Relaxed structures from a DFT study of these cases, among others:
- the reaction HF(g) → HF(surface, split or whole) on a rearranged form of bare β-Ga2O3(010), after adsorbing 0.7 HF per nm²
- the reaction HF(g) → HF(surface, split or whole) on a rearranged form of bare β-Ga2O3(010), after adsorbing 2.9 HF per nm²
- the removal of one surface atom as GaF3(g) on a rearranged form of bare β-Ga2O3(010), after adsorbing 2.9 HF per nm²
- the removal of one surface atom as H2O(g) on a rearranged form of bare β-Ga2O3(010), after adsorbing 2.9 HF per nm²
- the reaction HF(g) → HF(surface, split or whole) on a rearranged form of bare β-Ga2O3(010), after adsorbing 5.1 HF per nm²
- the removal of one surface atom as GaF3(g) on a rearranged form of bare β-Ga2O3(010), after adsorbing 5.1 HF per nm²
- the removal of one surface atom as H2O(g) on a rearranged form of bare β-Ga2O3(010), after adsorbing 5.1 HF per nm²
- the reaction HF(g) → HF(surface, split or whole) on a rearranged form of bare β-Ga2O3(010), after adsorbing 7.3 HF per nm²

They can include metastable forms and reference structures, such as a clean host or a free molecule. Learned potentials proposed many of the starting structures, and made any amorphous part.

The surface at one coverage (FGa48HO72), relaxed in r2SCAN+rVV10 with the first 40 atoms held:
122
Lattice="11.595 0 0 -2.9132 11.8541 0 0 0 27" pbc="T T F"
O 1.456 0.069 2.014
O 7.253 0.069 2.014
O 1.499 3.641 2.036
O 7.296 3.641 2.036
O 4.134 3.983 2
O 9.931 3.983 2
O -1.263 7.878 2.001
O 4.535 7.878 2.001
O 1.372 8.219 2.036
O 7.17 8.219 2.036
O 1.416 11.791 2.014
O 7.213 11.791 2.014
Ga 1.415 1.8 2.404
Ga 7.213 1.8 2.404
Ga -0.049 4.481 2.366
Ga 5.748 4.481 2.366
Ga 2.92 7.38 2.366
Ga 8.718 7.38 2.366
Ga 1.456 10.06 2.404
Ga 7.253 10.06 2.404
Ga 4.34 0.983 3.488
Ga 10.137 0.983 3.488
Ga 3.006 4.064 3.47
Ga 8.803 4.064 3.47
Ga -0.135 7.796 3.471
Ga 5.663 7.796 3.471
Ga -1.469 10.877 3.488
Ga 4.329 10.877 3.488
O 0.099 5.854 3.574
O 5.896 5.854 3.574
O 2.772 6.006 3.574
O 8.57 6.006 3.574
O 0.068 2.008 3.723
O 5.866 2.008 3.723
O 2.818 2.07 3.684
O 8.616 2.07 3.684
O 0.053 9.79 3.684
O 5.85 9.79 3.684
O 2.803 9.852 3.722
O 8.6 9.852 3.722
O 4.314 0.032 5.116
O 10.11 0.009 5.097
O 1.568 3.894 5.132
O 7.373 3.895 5.119
O 4.164 4.092 5.077
O 9.939 4.119 5.117
O -1.322 7.782 5.065
O 4.468 7.773 5.063
O 1.293 7.98 5.144
O 7.082 7.965 5.131
O -1.441 11.824 5.121
O 4.379 11.837 5.111
Ga 1.381 1.901 5.227
Ga 7.162 1.916 5.185
Ga -0.002 4.896 5.177
Ga 5.802 4.898 5.178
Ga 2.842 6.927 5.199
Ga 8.646 6.938 5.186
Ga 7.316 9.946 5.175
Ga 1.527 9.971 5.191
Ga 10.177 1.044 6.615
Ga 4.348 1.091 6.65
O 2.778 2.066 6.615
O 8.624 2.062 6.611
Ga 3.023 4.034 6.637
Ga -0.173 7.817 6.583
Ga 5.6 7.785 6.59
O 0.101 9.799 6.621
O 5.868 9.786 6.602
O 5.97 1.927 6.673
O 0.139 1.972 6.684
Ga 8.798 4.091 6.698
O 0.071 5.932 6.678
O 5.853 5.905 6.694
O 2.832 5.96 6.74
O 2.754 9.891 6.681
O 8.556 9.859 6.655
Ga -1.477 10.826 6.676
Ga 4.312 10.839 6.66
O 8.653 6.011 6.76
Ga 7.296 1.94 8.05
Ga 7.245 9.94 8.01
O 4.308 3.826 8.08
O 7.378 3.804 8.105
O 10.113 3.938 8.133
O 4.448 7.972 8.132
O -1.322 8.054 8.128
Ga 1.461 9.973 8.061
O 7.22 11.824 8.109
O 4.366 0.029 8.158
O 7.261 0.018 8.205
O 1.616 3.817 8.229
Ga 5.852 4.835 8.229
Ga 0.112 4.916 8.223
O 7.123 8.063 8.24
O -1.472 11.841 8.207
Ga 1.224 1.917 8.252
Ga 2.889 6.961 8.323
Ga 8.714 7.097 8.251
O 1.383 8.08 8.332
Ga 5.821 11.786 9.349
Ga 2.926 0.038 9.352
O 2.586 1.842 9.644
F -0.226 2.066 9.582
Ga 3.189 3.743 9.636
O 6.004 5.963 9.636
O 0.019 6.058 9.581
Ga 5.636 8.043 9.632
O 6.193 10.001 9.642
O 8.49 1.751 9.662
O 2.969 5.777 9.66
Ga -0.132 8.094 9.673
O 0.386 10.071 9.651
Ga 9.767 3.12 9.789
O 8.614 6.193 9.824
H 7.677 5.925 10.011
Ga 4.473 5.857 10.836
Ga -1.349 5.935 10.862
O 4.205 4.081 11.118
O 9.981 4.181 11.202
O 4.771 7.628 11.166
O -0.993 7.689 11.226

The surface at one coverage (F4Ga48H4O72), relaxed in r2SCAN+rVV10 with the first 40 atoms held:
128
Lattice="11.595 0 0 -2.9132 11.8541 0 0 0 27" pbc="T T F"
O 1.456 0.069 2.014
O 7.253 0.069 2.014
O 1.499 3.641 2.036
O 7.296 3.641 2.036
O 4.134 3.983 2
O 9.931 3.983 2
O -1.263 7.878 2.001
O 4.535 7.878 2.001
O 1.372 8.219 2.036
O 7.17 8.219 2.036
O 1.416 11.791 2.014
O 7.213 11.791 2.014
Ga 1.415 1.8 2.404
Ga 7.213 1.8 2.404
Ga -0.049 4.481 2.366
Ga 5.748 4.481 2.366
Ga 2.92 7.38 2.366
Ga 8.718 7.38 2.366
Ga 1.456 10.06 2.404
Ga 7.253 10.06 2.404
Ga 4.34 0.983 3.488
Ga 10.137 0.983 3.488
Ga 3.006 4.064 3.47
Ga 8.803 4.064 3.47
Ga -0.135 7.796 3.471
Ga 5.663 7.796 3.471
Ga -1.469 10.877 3.488
Ga 4.329 10.877 3.488
O 0.099 5.854 3.574
O 5.896 5.854 3.574
O 2.772 6.006 3.574
O 8.57 6.006 3.574
O 0.068 2.008 3.723
O 5.866 2.008 3.723
O 2.818 2.07 3.684
O 8.616 2.07 3.684
O 0.053 9.79 3.684
O 5.85 9.79 3.684
O 2.803 9.852 3.722
O 8.6 9.852 3.722
O 9.973 4.092 5.048
O 1.478 0.003 5.086
O 10.093 0.027 5.11
O 1.576 3.904 5.101
O 4.152 4.135 5.117
O -1.283 7.743 5.114
O 4.476 7.761 5.057
O 1.296 7.955 5.121
O 7.095 7.974 5.133
O 1.389 11.842 5.08
O 4.357 11.833 5.12
Ga 1.365 1.925 5.227
Ga 7.135 1.898 5.225
O 7.347 3.9 5.15
Ga 0.014 4.913 5.182
Ga 5.787 4.938 5.216
Ga 2.849 6.919 5.191
Ga 8.664 6.959 5.181
Ga 1.522 9.927 5.172
Ga 7.308 9.971 5.226
Ga 8.82 4.036 6.546
Ga 4.323 1.019 6.591
Ga 10.105 1.089 6.622
O 0.089 1.993 6.638
O 2.816 2.06 6.601
O 8.527 2.087 6.644
Ga 5.625 7.863 6.556
O 0.041 9.786 6.61
O 5.904 9.788 6.628
O 2.75 9.889 6.647
Ga -1.489 10.862 6.609
O 5.885 1.963 6.681
Ga 2.964 4.031 6.664
O 0.04 5.863 6.741
O 8.58 5.937 6.695
Ga -0.126 7.758 6.673
O 8.577 9.867 6.673
Ga 4.338 10.805 6.66
O 2.855 5.971 6.756
O 5.857 5.966 6.75
O 10.02 3.912 8.042
Ga 1.415 9.899 7.996
O 10.169 0.017 8.12
O 1.423 0.07 8.117
O 1.614 3.774 8.072
O 4.304 4.002 8.144
O 1.305 8.049 8.092
O 4.413 8.049 8.091
O 1.409 11.791 8.109
Ga 6.967 1.912 8.224
Ga 0.078 4.76 8.249
Ga 2.844 7.08 8.225
O -1.406 7.866 8.169
Ga 7.552 9.98 8.249
O 4.31 11.845 8.19
Ga 1.101 1.964 8.266
O 7.28 3.845 8.336
Ga 5.837 5.032 8.344
Ga 8.621 6.881 8.268
O 7.159 8.049 8.312
Ga 8.733 0.046 9.271
Ga -0.049 11.842 9.252
Ga 8.877 3.717 9.507
Ga 5.631 8.216 9.506
O 8.339 1.849 9.631
F 5.518 1.998 9.58
F -0.113 2.202 9.605
Ga 3.892 2.97 9.573
F 8.981 9.822 9.597
O 6.183 10.083 9.643
O 8.717 5.731 9.675
O 0.255 10.071 9.652
O 2.622 1.713 9.763
O 0.274 5.589 9.838
O 5.642 6.181 9.76
Ga -1.027 8.745 9.776
O 2.726 6.274 9.885
H 1.754 5.978 10.041
Ga -1.299 5.957 10.668
O 4.12 4.093 11.012
Ga 4.233 6.083 10.998
O 4.551 8.071 11.031
O 9.851 4.09 11.142
H 10.628 3.508 11.159
O -1.25 7.679 11.19
H 3.986 3.778 11.912
H 4.815 8.464 11.867
F 4.149 6.01 12.764

The surface at one coverage (F7Ga48H7O72), relaxed in r2SCAN+rVV10 with the first 40 atoms held:
134
Lattice="11.595 0 0 -2.9132 11.8541 0 0 0 27" pbc="T T F"
O 1.456 0.069 2.014
O 7.253 0.069 2.014
O 1.499 3.641 2.036
O 7.296 3.641 2.036
O 4.134 3.983 2
O 9.931 3.983 2
O -1.263 7.878 2.001
O 4.535 7.878 2.001
O 1.372 8.219 2.036
O 7.17 8.219 2.036
O 1.416 11.791 2.014
O 7.213 11.791 2.014
Ga 1.415 1.8 2.404
Ga 7.213 1.8 2.404
Ga -0.049 4.481 2.366
Ga 5.748 4.481 2.366
Ga 2.92 7.38 2.366
Ga 8.718 7.38 2.366
Ga 1.456 10.06 2.404
Ga 7.253 10.06 2.404
Ga 4.34 0.983 3.488
Ga 10.137 0.983 3.488
Ga 3.006 4.064 3.47
Ga 8.803 4.064 3.47
Ga -0.135 7.796 3.471
Ga 5.663 7.796 3.471
Ga -1.469 10.877 3.488
Ga 4.329 10.877 3.488
O 0.099 5.854 3.574
O 5.896 5.854 3.574
O 2.772 6.006 3.574
O 8.57 6.006 3.574
O 0.068 2.008 3.723
O 5.866 2.008 3.723
O 2.818 2.07 3.684
O 8.616 2.07 3.684
O 0.053 9.79 3.684
O 5.85 9.79 3.684
O 2.803 9.852 3.722
O 8.6 9.852 3.722
O 4.198 4.073 5.036
O 4.309 0.028 5.12
O 10.102 0.028 5.113
O 1.579 3.876 5.1
O 7.367 3.885 5.12
O 9.974 4.078 5.061
O -1.301 7.786 5.063
O 4.488 7.775 5.071
O 1.313 7.979 5.136
O 7.094 7.983 5.127
O -1.431 11.819 5.122
O 4.36 11.831 5.12
Ga 1.348 1.879 5.221
Ga 7.137 1.892 5.231
Ga 0.012 4.892 5.158
Ga 5.816 4.918 5.174
Ga 2.864 6.941 5.203
Ga 8.659 6.972 5.165
Ga 1.543 9.966 5.241
Ga 7.32 9.963 5.231
Ga 3.022 4.029 6.513
Ga 10.135 1.063 6.633
O 2.779 2.052 6.64
O 8.569 2.082 6.642
Ga 8.785 4.054 6.563
Ga -0.115 7.816 6.568
Ga 5.634 7.829 6.599
O 5.885 9.8 6.641
Ga 4.359 1.041 6.658
O 0.15 1.941 6.705
O 5.956 1.946 6.73
O 0.079 5.914 6.66
O 2.829 5.928 6.721
O 5.857 5.92 6.689
O 8.602 5.962 6.678
O 0.107 9.778 6.666
O 2.717 9.933 6.749
O 8.518 9.912 6.732
Ga -1.466 10.797 6.654
Ga 4.321 10.83 6.668
O 4.298 3.904 8.003
O 10.049 4.002 8.036
O 1.552 3.848 8.081
O -1.369 7.841 8.052
O 4.388 7.872 8.096
O 4.278 0.057 8.22
O 10.097 0.081 8.188
Ga 1.377 1.853 8.206
Ga 7.196 1.905 8.241
O 7.398 3.918 8.19
Ga 0.028 4.879 8.169
Ga 5.828 4.886 8.216
Ga 8.617 7.011 8.192
O 1.313 7.924 8.248
O 7.06 7.981 8.199
Ga 7.272 10.017 8.225
O -1.392 11.809 8.204
O 4.376 11.844 8.213
Ga 2.86 6.88 8.349
Ga 1.498 9.962 8.266
Ga 2.983 4.022 9.337
Ga 8.916 4.01 9.53
Ga -0.215 7.849 9.535
O 8.591 2.166 9.61
Ga 5.584 7.926 9.554
O 0.093 9.705 9.617
O 5.903 9.796 9.552
Ga 10.048 1.088 9.749
O 0.108 1.974 9.695
O 5.882 2.023 9.745
O 2.811 2.226 9.67
O 0.128 5.924 9.694
O 5.732 5.948 9.733
O 8.56 5.915 9.698
O 2.798 9.922 9.74
O 8.591 9.908 9.705
Ga 4.253 1.095 9.752
O 3.047 5.746 9.791
Ga -1.359 10.785 9.765
Ga 4.435 10.822 9.776
H 4.824 5.838 10.114
H -0.36 5.486 10.425
H 9.049 6.345 10.431
H 0.621 1.643 10.461
H 6.408 1.637 10.479
H 2.284 10.226 10.513
H 8.07 10.219 10.472
F 10.068 4.178 10.921
F -1.362 7.669 10.927
F 1.484 0.098 11.087
F 7.24 0.123 11.108
F 4.75 7.951 11.119
F 1.408 11.847 11.124
F 7.238 11.833 11.113

The surface at one coverage (F10Ga48H10O72), relaxed in r2SCAN+rVV10 with the first 40 atoms held:
140
Lattice="11.595 0 0 -2.9132 11.8541 0 0 0 27" pbc="T T F"
O 1.456 0.069 2.014
O 7.253 0.069 2.014
O 1.499 3.641 2.036
O 7.296 3.641 2.036
O 4.134 3.983 2
O 9.931 3.983 2
O -1.263 7.878 2.001
O 4.535 7.878 2.001
O 1.372 8.219 2.036
O 7.17 8.219 2.036
O 1.416 11.791 2.014
O 7.213 11.791 2.014
Ga 1.415 1.8 2.404
Ga 7.213 1.8 2.404
Ga -0.049 4.481 2.366
Ga 5.748 4.481 2.366
Ga 2.92 7.38 2.366
Ga 8.718 7.38 2.366
Ga 1.456 10.06 2.404
Ga 7.253 10.06 2.404
Ga 4.34 0.983 3.488
Ga 10.137 0.983 3.488
Ga 3.006 4.064 3.47
Ga 8.803 4.064 3.47
Ga -0.135 7.796 3.471
Ga 5.663 7.796 3.471
Ga -1.469 10.877 3.488
Ga 4.329 10.877 3.488
O 0.099 5.854 3.574
O 5.896 5.854 3.574
O 2.772 6.006 3.574
O 8.57 6.006 3.574
O 0.068 2.008 3.723
O 5.866 2.008 3.723
O 2.818 2.07 3.684
O 8.616 2.07 3.684
O 0.053 9.79 3.684
O 5.85 9.79 3.684
O 2.803 9.852 3.722
O 8.6 9.852 3.722
O 4.307 0.029 5.113
O 10.105 0.029 5.113
O 1.572 3.885 5.118
O 7.37 3.885 5.118
O 4.159 4.085 5.091
O 9.956 4.085 5.091
O -1.293 7.777 5.069
O 4.505 7.777 5.069
O 1.31 7.974 5.125
O 7.108 7.974 5.125
O -1.432 11.841 5.108
O 4.365 11.841 5.108
Ga 1.353 1.908 5.204
Ga 7.15 1.908 5.204
Ga 0.002 4.896 5.178
Ga 5.8 4.896 5.178
Ga 2.875 6.952 5.175
Ga 8.672 6.951 5.175
Ga 1.533 9.963 5.228
Ga 7.331 9.963 5.228
Ga 4.356 1.053 6.635
Ga 10.154 1.053 6.635
Ga 2.99 4.065 6.632
Ga 8.788 4.065 6.632
Ga -0.105 7.803 6.575
Ga 5.693 7.802 6.575
O 0.113 9.808 6.636
O 5.91 9.807 6.636
Ga -1.459 10.812 6.633
Ga 4.339 10.812 6.633
O 0.141 1.974 6.679
O 5.938 1.974 6.679
O 2.78 2.055 6.657
O 8.578 2.055 6.657
O 0.036 5.879 6.708
O 5.834 5.879 6.708
O 2.8 5.973 6.704
O 8.597 5.973 6.704
O 2.736 9.924 6.717
O 8.534 9.924 6.717
Ga 1.404 1.893 8.137
Ga 7.202 1.893 8.136
O 1.603 3.866 8.149
O 7.401 3.865 8.148
O -1.353 7.898 8.051
O 4.445 7.898 8.051
O 4.344 0.071 8.204
O 10.142 0.071 8.204
O 4.157 3.995 8.169
O 9.955 3.994 8.169
Ga -0.007 4.798 8.221
Ga 5.79 4.798 8.221
Ga 2.856 7.023 8.215
Ga 8.653 7.022 8.216
O 1.302 8.008 8.157
O 7.1 8.008 8.158
Ga 1.505 9.995 8.219
Ga 7.302 9.995 8.219
O -1.406 11.834 8.178
O 4.392 11.834 8.178
Ga -0.189 7.896 9.519
Ga 5.609 7.896 9.519
O 0.127 2.055 9.586
O 5.924 2.055 9.586
O 0.151 6.003 9.622
O 5.949 6.003 9.622
O 0.141 9.755 9.596
O 5.938 9.755 9.596
O 2.813 1.99 9.699
O 8.611 1.989 9.698
Ga 2.978 4.1 9.75
O 2.839 9.919 9.699
O 8.636 9.919 9.699
Ga -1.324 10.814 9.738
Ga 4.474 10.814 9.737
Ga 4.429 1.039 9.771
Ga 10.227 1.038 9.771
Ga 8.776 4.1 9.75
O 2.929 6.046 9.774
O 8.727 6.045 9.775
H 0.302 2.758 10.254
H 6.102 2.758 10.254
H 0.413 5.543 10.442
H 6.205 5.544 10.444
H 3.513 6.477 10.439
H 9.311 6.476 10.439
H 2.286 1.637 10.456
H 8.084 1.637 10.456
H 2.328 10.182 10.488
H 8.125 10.182 10.488
F 1.466 3.986 10.811
F 7.264 3.984 10.811
F 4.35 3.881 10.899
F 10.147 3.879 10.899
F -1.242 7.784 10.981
F 4.556 7.784 10.981
F 1.623 0.119 11.075
F 7.42 0.119 11.075
F 1.555 11.824 11.158
F 7.352 11.824 11.158

The surface at one coverage (F14Ga48H14O72), relaxed in r2SCAN+rVV10 with the first 40 atoms held:
148
Lattice="11.595 0 0 -2.9132 11.8541 0 0 0 27" pbc="T T F"
O 1.456 0.069 2.014
O 7.253 0.069 2.014
O 1.499 3.641 2.036
O 7.296 3.641 2.036
O 4.134 3.983 2
O 9.931 3.983 2
O -1.263 7.878 2.001
O 4.535 7.878 2.001
O 1.372 8.219 2.036
O 7.17 8.219 2.036
O 1.416 11.791 2.014
O 7.213 11.791 2.014
Ga 1.415 1.8 2.404
Ga 7.213 1.8 2.404
Ga -0.049 4.481 2.366
Ga 5.748 4.481 2.366
Ga 2.92 7.38 2.366
Ga 8.718 7.38 2.366
Ga 1.456 10.06 2.404
Ga 7.253 10.06 2.404
Ga 4.34 0.983 3.488
Ga 10.137 0.983 3.488
Ga 3.006 4.064 3.47
Ga 8.803 4.064 3.47
Ga -0.135 7.796 3.471
Ga 5.663 7.796 3.471
Ga -1.469 10.877 3.488
Ga 4.329 10.877 3.488
O 0.099 5.854 3.574
O 5.896 5.854 3.574
O 2.772 6.006 3.574
O 8.57 6.006 3.574
O 0.068 2.008 3.723
O 5.866 2.008 3.723
O 2.818 2.07 3.684
O 8.616 2.07 3.684
O 0.053 9.79 3.684
O 5.85 9.79 3.684
O 2.803 9.852 3.722
O 8.6 9.852 3.722
O 4.286 0.021 5.103
O 10.083 0.021 5.103
O 1.544 3.88 5.141
O 7.342 3.88 5.141
O 4.164 4.071 5.08
O 9.961 4.071 5.08
O -1.266 7.765 5.098
O 4.531 7.765 5.098
O 1.311 7.97 5.094
O 7.108 7.97 5.094
O -1.429 11.851 5.1
O 4.369 11.851 5.1
Ga 1.315 1.907 5.232
Ga 7.112 1.907 5.232
Ga -0.011 4.922 5.197
Ga 5.786 4.923 5.197
Ga 2.887 6.972 5.172
Ga 8.684 6.972 5.172
Ga 1.511 9.953 5.198
Ga 7.309 9.953 5.198
Ga 4.304 1.021 6.639
Ga 10.101 1.021 6.639
Ga 2.973 4.03 6.584
Ga 8.771 4.03 6.584
Ga -0.061 7.8 6.637
Ga 5.736 7.8 6.637
O 2.734 9.932 6.637
O 8.531 9.932 6.637
Ga -1.474 10.803 6.598
Ga 4.324 10.803 6.598
O 0.101 1.923 6.722
O 5.899 1.923 6.722
O 2.734 2.045 6.667
O 8.532 2.045 6.667
O -0.006 5.893 6.744
O 2.792 5.93 6.67
O 5.791 5.893 6.744
O 8.589 5.93 6.67
O 0.085 9.803 6.654
O 5.883 9.803 6.654
O -1.466 7.89 8.04
O 4.331 7.89 8.04
O 1.307 8.015 8.023
O 7.104 8.015 8.023
O 4.132 4.007 8.137
O 9.929 4.007 8.137
Ga 1.303 1.874 8.233
Ga 7.101 1.874 8.233
O 1.468 3.874 8.183
O 7.265 3.874 8.183
Ga 2.745 6.95 8.188
Ga 8.542 6.95 8.188
Ga 1.523 9.905 8.153
Ga 7.321 9.905 8.153
O -1.428 11.799 8.18
O 1.378 11.828 8.18
O 4.37 11.799 8.18
O 7.175 11.828 8.18
Ga -0.082 4.905 8.309
Ga 5.715 4.905 8.309
H -1.54 8.729 8.523
H 4.257 8.729 8.523
H -1.934 11.292 8.85
H 3.864 11.292 8.85
F 3 9.881 9.359
F 8.798 9.881 9.359
O 2.68 2.045 9.585
O 8.478 2.045 9.585
Ga 2.875 3.899 9.572
Ga 8.672 3.899 9.572
Ga 4.124 0.979 9.709
Ga 9.922 0.979 9.709
O -0.044 1.863 9.684
O 5.753 1.863 9.684
O 2.824 5.922 9.738
O 8.622 5.922 9.738
O -0.063 5.976 9.808
O 5.735 5.976 9.808
O 0.291 9.685 9.812
O 6.088 9.685 9.812
H 0.768 8.929 10.258
H 6.566 8.93 10.258
H 0.222 2.399 10.445
H 6.019 2.399 10.445
H 0.454 10.448 10.429
H 6.251 10.448 10.428
H -1.21 8.635 10.66
H 4.588 8.635 10.66
F 1.5 4.094 10.967
F 4.191 4.083 10.957
F 7.297 4.094 10.967
F 9.989 4.083 10.957
Ga -1.477 6.038 11.061
Ga 1.356 6.023 11.08
Ga 4.32 6.038 11.061
Ga 7.154 6.023 11.08
F 1.504 7.89 11.148
F 7.301 7.89 11.148
F 1.041 11.747 11.112
F 6.838 11.747 11.112
O -1.666 8.01 11.249
O 4.131 8.01 11.25
H 3.176 8.251 11.268
H 8.974 8.252 11.268
F -0.071 5.969 12.342
F 2.859 5.968 12.284
F 5.726 5.969 12.342
F 8.656 5.969 12.284

The surface at one coverage (F21Ga48H21O72), relaxed in r2SCAN+rVV10 with the first 40 atoms held:
162
Lattice="11.595 0 0 -2.9132 11.8541 0 0 0 27" pbc="T T F"
O 1.456 0.069 2.014
O 7.253 0.069 2.014
O 1.499 3.641 2.036
O 7.296 3.641 2.036
O 4.134 3.983 2
O 9.931 3.983 2
O -1.263 7.878 2.001
O 4.535 7.878 2.001
O 1.372 8.219 2.036
O 7.17 8.219 2.036
O 1.416 11.791 2.014
O 7.213 11.791 2.014
Ga 1.415 1.8 2.404
Ga 7.213 1.8 2.404
Ga -0.049 4.481 2.366
Ga 5.748 4.481 2.366
Ga 2.92 7.38 2.366
Ga 8.718 7.38 2.366
Ga 1.456 10.06 2.404
Ga 7.253 10.06 2.404
Ga 4.34 0.983 3.488
Ga 10.137 0.983 3.488
Ga 3.006 4.064 3.47
Ga 8.803 4.064 3.47
Ga -0.135 7.796 3.471
Ga 5.663 7.796 3.471
Ga -1.469 10.877 3.488
Ga 4.329 10.877 3.488
O 0.099 5.854 3.574
O 5.896 5.854 3.574
O 2.772 6.006 3.574
O 8.57 6.006 3.574
O 0.068 2.008 3.723
O 5.866 2.008 3.723
O 2.818 2.07 3.684
O 8.616 2.07 3.684
O 0.053 9.79 3.684
O 5.85 9.79 3.684
O 2.803 9.852 3.722
O 8.6 9.852 3.722
O 4.309 0.043 5.139
O 10.095 0.034 5.112
O 1.58 3.888 5.117
O 7.355 3.894 5.127
O 4.165 4.095 5.088
O 9.957 4.086 5.08
O -1.298 7.783 5.069
O 4.487 7.782 5.069
O 1.295 7.959 5.103
O 7.077 7.978 5.111
O -1.43 11.825 5.109
O 4.369 11.826 5.127
Ga 1.372 1.897 5.213
Ga 7.126 1.903 5.212
Ga 0.006 4.888 5.183
Ga 5.795 4.922 5.2
Ga 2.86 6.945 5.19
Ga 8.655 6.986 5.152
Ga 1.524 9.97 5.189
Ga 7.3 9.965 5.2
Ga 10.141 1.117 6.598
O 8.566 2.101 6.635
Ga 2.986 4.061 6.613
Ga 8.776 4.103 6.599
Ga -0.101 7.758 6.577
Ga 5.64 7.812 6.592
O 0.106 9.763 6.601
O 2.746 9.842 6.648
O 5.909 9.804 6.649
O 8.537 9.86 6.648
Ga -1.466 10.743 6.592
Ga 4.313 10.758 6.632
Ga 4.341 1.054 6.714
O 5.953 1.938 6.713
O 0.141 1.973 6.665
O 2.766 2.053 6.656
O 0.052 5.869 6.711
O 5.838 5.915 6.73
O 2.826 5.981 6.735
O 8.59 5.999 6.673
O 10.007 0.026 8.104
Ga 7.239 1.969 8.138
O 4.192 3.987 8.128
O 9.963 4.053 8.124
O -1.318 7.869 8.081
O 4.467 7.942 8.122
Ga 1.449 9.918 8.079
O -1.445 11.803 8.101
Ga 1.335 1.869 8.184
O 1.533 3.858 8.164
O 7.344 3.932 8.178
Ga 8.684 7.035 8.178
O 1.323 7.994 8.174
O 7.134 8.029 8.194
Ga 7.371 9.98 8.158
O 1.464 11.812 8.194
O 4.287 11.821 8.2
Ga -0.016 4.891 8.307
Ga 5.766 4.913 8.311
Ga 2.899 7.004 8.289
H 4.988 11.502 8.797
H 10.344 0.539 8.866
H -1.69 11.288 8.892
F -0.114 1.813 9.407
F 0.044 9.807 9.432
F 5.801 1.921 9.518
F 5.897 9.88 9.455
F 8.634 10.066 9.504
O 2.617 2.04 9.578
O 8.457 1.999 9.598
Ga 2.952 3.878 9.574
Ga 8.814 3.894 9.627
F 8.569 5.917 9.625
Ga -0.163 7.911 9.613
Ga 5.735 7.936 9.576
F 2.645 10.064 9.615
O 0.053 6.019 9.739
Ga 5.353 0.079 9.796
O 2.867 5.888 9.781
O 5.703 6.037 9.751
H 3.085 1.351 10.091
H 9.332 8.869 10.575
F 6.896 0.073 10.883
H -0.053 1.901 10.881
F 4.353 7.905 10.919
O -1.587 8.227 10.874
F 4.084 0.425 11.021
F 1.567 4.04 10.968
F 4.262 4.032 10.965
F 10.04 4.041 10.965
F 1.158 7.837 11.038
F 7.483 3.772 11.087
Ga 1.342 5.939 11.133
Ga 4.389 5.963 11.129
O 7.009 8.14 11.111
Ga 7.633 1.842 11.262
H 9.611 7.465 11.424
H 7.038 7.341 11.667
H 6.653 8.9 11.682
O -0.151 1.729 11.877
H 9.446 5.475 11.861
H 10.459 1.54 12.041
F 9.058 1.17 12.214
H 4.939 9.957 12.182
F 2.881 6.01 12.293
O 9.173 6.296 12.321
H 0.111 2.535 12.407
H 6.067 10.973 12.371
F 5.551 5.962 12.535
O 5.86 10.032 12.462
H 3.439 1.894 12.586
F 6.464 1.933 12.625
F 0.289 5.711 12.643
H 9.776 6.338 13.073
H 2.393 2.88 13.208
H 0.459 4.487 13.152
O 3.255 2.462 13.348
H 5.946 3.132 13.325
H 5.426 4.681 13.315
F 0.599 3.545 13.484
H 4.402 3.368 13.609
O 5.335 3.792 13.783
